Simulation summary

tetragonal Pt2RhFe5 (I4/mmm, #139), Pd_Rh, on 1 of 4 sublattice sites | BEEF-vdW | average DOS within approximately ±0.4 eV of the Fermi level: 1.045 states/eV per atom | DOS spin polarization near E_F: -34.71 % | total spin moment m_s of the cell: 59.13 μB | maximum site-projected spin moment: 2.769 μB
tetragonal Sn2Ru (I4/mcm, #140), In_Ru, on 1 of 8 sublattice sites | r²SCAN | average DOS within approximately ±0.4 eV of the Fermi level: 0.456 states/eV per atom
LaNbSi3 (P63/mmc) | r²SCAN | average DOS within approximately ±0.4 eV of the Fermi level: 0.411 states/eV per atom
rhombohedral Al3Ga2 (R-3m, #166), Sn_Al (next to 6 Al and 6 Ga), on 1 of 21 sublattice sites | GGA-PBEsol | average DOS within approximately ±0.4 eV of the Fermi level: 0.379 states/eV per atom
monoclinic CoRu5Nb3Ta (Cm, #8) | GAM | average DOS within approximately ±0.4 eV of the Fermi level: 0.674 states/eV per atom
hexagonal Zr3GeN2 (P6_3/mmc, #194), Mo_Zr (3-fold site), on 1 of 18 sublattice sites | r²SCAN | average DOS within approximately ±0.4 eV of the Fermi level: 0.344 states/eV per atom
cubic YBaB12 (Fm-3m, #225), neutral V_Y, 56-atom host supercell | r²SCAN | average DOS within approximately ±0.4 eV of the Fermi level: 0.049 states/eV per atom
monoclinic Al4RhMg2Ge2 (C2/m, #12), neutral V_Ge, 36-atom host supercell | MS-PBEl | average DOS within approximately ±0.4 eV of the Fermi level: 0.262 states/eV per atom
tetragonal AgVTiZr3 (I4/mmm, #139) | AM05 | average DOS within approximately ±0.4 eV of the Fermi level: 1.327 states/eV per atom | DOS spin polarization near E_F: -3.59 % | maximum site-projected spin moment: 0.703 μB
CaZnIn5 (P4/mmm), Pb substituting for In (12-fold site), 1 in 20 | HSEsol | average DOS within approximately ±0.4 eV of the Fermi level: 0.339 states/eV per atom
A15 Mo3Al (Pm-3n), Nb substituting for Al, 12.5% Nb | r²SCAN | average DOS within approximately ±0.4 eV of the Fermi level: 0.474 states/eV per atom
ScMnGe (P4/nmm), Re substituting for Mn, 1 in 8 | GGA-PBEsol | average DOS within approximately ±0.4 eV of the Fermi level: 0.790 states/eV per atom | DOS spin polarization near E_F: -7.70 % | total spin moment m_s of the cell: 14.66 μB | maximum site-projected spin moment: 2.214 μB
Zr2Ta2AlC3 (P3m1), neutral Al vacancy (next to 6 Al and 6 Zr), 48-atom cell | r²SCAN | average DOS within approximately ±0.4 eV of the Fermi level: 0.399 states/eV per atom
orthorhombic Cu2CaO3 (Pmmn, #59), In_Ca, on 1 of 8 sublattice sites | HSE | average DOS within approximately ±0.4 eV of the Fermi level: 0.216 states/eV per atom
D022 Al3Nb (I4/mmm, #139), As_Nb, 20% As doping | r2SCAN+rVV10 | average DOS within approximately ±0.4 eV of the Fermi level: 0.224 states/eV per atom
orthorhombic Mo5WTa6 (Immm, #71) | HSE | average DOS within approximately ±0.4 eV of the Fermi level: 0.646 states/eV per atom